First-principles data

r2SCAN + spin-orbit coupling run on Na5CoO2Te (space group P4/mmm, tetragonal) finished: orbital moments (spins along c, O) = -0.001 μB, orbital moments (spins along a, O) = 0.002 μB
r2SCAN + spin-orbit coupling run on FePd4 (space group I4/m) finished: orbital moments (spins along c, Fe) = 0.067 μB, orbital moments (spins along c, Pd) = 0.035 μB, orbital moments (spins along a, Fe) = 0.067 μB
r2SCAN + spin-orbit coupling run on SnReF6 (space group Fm-3m, cubic) finished: orbital moments (spins along [1 1 −1], Re) = -0.204 μB, orbital moments (spins along [1 1 −1], F) = 0.007 μB, orbital moments (spins along [1 −1 0], Re) = -0.202 μB, orbital moments (spins along [1 −1 0], F) = 0.007 μB
r2SCAN + spin-orbit coupling run on FeNi2Cu (space group Pmmm, orthorhombic) finished: orbital moments (spins along c, Fe) = 0.057 μB, orbital moments (spins along c, Cu) = 0.002 μB, orbital moments (spins along a, Fe) = 0.046 μB, orbital moments (spins along a, Cu) = 0.003 μB
r2SCAN + spin-orbit coupling run on TiFeNiPt (space group Pmmm, orthorhombic) finished: orbital moments (spins along b, Ni) = 0.009 μB
r2SCAN + spin-orbit coupling run on NiIr2 (space group Cmcm, orthorhombic) finished: orbital moments (spins along b, Ni) = -0.007 μB, orbital moments (spins along b, Ir) = 0.023 μB, orbital moments (spins along a, Ni) = 0.005 μB, orbital moments (spins along a, Ir) = 0.016 μB
r2SCAN + spin-orbit coupling run on CsRu(PO4)2 (space group P-3, trigonal) finished: orbital moments (spins along [0.06 −0.23 1], Ru) = -0.014 μB, orbital moments (spins along [1 0.01 −0.05], Ru) = -0.016 μB
r2SCAN + spin-orbit coupling run on LaFe (space group R-3m, rhombohedral) finished: orbital moments (spins along c, La) = -0.011 μB, orbital moments (spins along c, Fe) = 0.037 μB, orbital moments (spins along a, La) = -0.016 μB, orbital moments (spins along a, Fe) = 0.043 μB
r2SCAN + spin-orbit coupling run on ScHfFeCo (space group P4mm, tetragonal) finished: orbital moments (spins along a, Fe) = 0.009 μB
r2SCAN + spin-orbit coupling run on Sc2MnCo2 (space group Immm, orthorhombic) finished: orbital moments (spins along c, Mn) = 0.019 μB, orbital moments (spins along a, Sc) = -0.007 μB, orbital moments (spins along a, Mn) = 0.005 μB
r2SCAN + spin-orbit coupling run on Y2CoPd (space group P4/mmm, tetragonal) finished: orbital moments (spins along c, Y) = -0.006 μB, orbital moments (spins along a, Y) = -0.005 μB
r2SCAN + spin-orbit coupling run on LaFe2Ga2C (space group P4/mmm, tetragonal) finished: orbital moments (spins along c, Ga) = -0.006 μB
r2SCAN + spin-orbit coupling run on FeRhCu (space group I4mm, tetragonal) finished: orbital moments (spins along c, Fe) = 0.060 μB, orbital moments (spins along c, Rh) = 0.062 μB, orbital moments (spins along b, Fe) = 0.058 μB, orbital moments (spins along b, Rh) = 0.048 μB, orbital moments (spins along b, Cu) = 0.004 μB
r2SCAN + spin-orbit coupling run on NbW3Fe8 (space group P3m1, trigonal) finished: orbital moments (spins along c, Nb) = 0.014 μB, orbital moments (spins along a, Nb) = -0.009 μB
r2SCAN + spin-orbit coupling run on Ti2Co2Pt (space group P4/mbm, tetragonal) finished: orbital moments (spins along c, Co) = 0.038 μB
r2SCAN + spin-orbit coupling run on BiMn4Se8 (space group R-3m, rhombohedral) finished: orbital moments (spins along c, Bi) = -0.053 μB, orbital moments (spins along a, Bi) = -0.043 μB
r2SCAN + spin-orbit coupling run on Fe6Co (space group R-3) finished: orbital moments (spins along c, Fe) = 0.049 μB, orbital moments (spins along a, Fe) = 0.048 μB
r2SCAN + spin-orbit coupling run on MnGa2S4 (manganese thiogallate) (space group P-42m, tetragonal) finished: orbital moments (spins along c, Mn) = 0.003 μB, orbital moments (spins along a, Mn) = 0.006 μB
r2SCAN + spin-orbit coupling run on NbCoRh2 (space group P4/mmm) finished: orbital moments (spins along c, Rh) = 0.008 μB, orbital moments (spins along a, Rh) = 0.005 μB
r2SCAN + spin-orbit coupling run on Zr2Co4Ga3 (space group Cmce) finished: orbital moments (spins along b, Zr) = -0.014 μB
r2SCAN + spin-orbit coupling run on WCo8 (space group I4/mmm) finished: orbital moments (spins along c, W) = 0.043 μB, orbital moments (spins along a, W) = 0.075 μB
r2SCAN + spin-orbit coupling run on V2FeRu (space group P4/mmm, tetragonal) finished: orbital moments (spins along c, Fe) = 0.035 μB, orbital moments (spins along a, Fe) = 0.036 μB
r2SCAN + spin-orbit coupling run on CrNb2S6 (space group C2/m, monoclinic) finished: orbital moments (spins along [0.90 0 1], Cr) = -0.017 μB, orbital moments (spins along [0.90 0 1], Nb) = -0.005 μB, orbital moments (spins along [−0.12 0 1], Cr) = -0.011 μB, orbital moments (spins along [−0.12 0 1], Nb) = -0.005 μB
r2SCAN + spin-orbit coupling run on epsilon-diiron nitride finished: orbital moments (spins along [1 1 −0.12], Fe) = 0.052 μB, orbital moments (spins along [0.09 0.09 1], Fe) = 0.045 μB
r2SCAN + spin-orbit coupling run on MnTi3Te6 (space group R-3, rhombohedral) finished: orbital moments (spins along c, Mn) = 0.021 μB, orbital moments (spins along c, Te) = 0.001 μB, orbital moments (spins along a, Mn) = 0.039 μB, orbital moments (spins along a, Te) = 0.005 μB
r2SCAN + spin-orbit coupling run on SrRh3Cu2 (space group P6/mmm, hexagonal) finished: orbital moments (spins along c, Rh) = 0.056 μB, orbital moments (spins along a, Rh) = 0.071 μB
r2SCAN + spin-orbit coupling run on GdHSe (space group P-6m2, hexagonal) finished: orbital moments (spins along a, Gd) = 0.012 μB, orbital moments (spins along c, Gd) = 0.013 μB
r2SCAN + spin-orbit coupling run on MnGa2Br6 (space group C2/c, monoclinic) finished: orbital moments (spins along b, Mn) = 0.015 μB, orbital moments (spins along [1 0 0.31], Mn) = 0.012 μB
r2SCAN + spin-orbit coupling run on Ta2Fe (space group P-3m1) finished: orbital moments (spins along [0.50 1 −0.95], Fe) = 0.080 μB, orbital moments (spins along [0.50 1 0.53], Fe) = 0.073 μB
r2SCAN + spin-orbit coupling run on RuPd4 (space group I4/m, tetragonal) finished: orbital moments (spins along c, Ru) = 0.089 μB, orbital moments (spins along [210], Ru) = 0.095 μB, orbital moments (spins along [210], Pd) = 0.012 μB
r2SCAN + spin-orbit coupling run on Ac2MgCrO6 (space group P21/c) finished: orbital moments (spins along [1 0 0.23], Cr) = -0.010 μB
r2SCAN + spin-orbit coupling run on MnPd7Ge2 (space group I4/mmm) finished: orbital moments (spins along c, Mn) = 0.015 μB, orbital moments (spins along a, Mn) = 0.014 μB